Simulation summary

RPA, on RPBE's structures run on Sc3SbTe2 (R-3m), (0001) surface, sites: 1 finished: RPA adsorption energy of OH = -2.71 eV
RPA, on RPBE's structures run on PtPbBi(110) surface (P2/m) finished: RPA adsorption energy of OH = 0.08 eV, E_ads(O) from the RPA = 0.84 eV, adsorption energy difference (O minus OH) in the random phase approximation = 0.76 eV
the study of adsorption in the RPA (on RPBE's orbitals and r2SCAN's structures) run on BaCu3O4(110) surface (Cmmm), sites: 1 finished: RPA adsorption energy of OH = -0.35 eV
RPA, on RPBE's structures run on HfRh4In3 (I4/mmm), (001) surface finished: RPA adsorption energy of OH = 0.31 eV, E_ads(O) from the RPA = 1.21 eV, adsorption energy difference (O minus OH) in the random phase approximation = 0.90 eV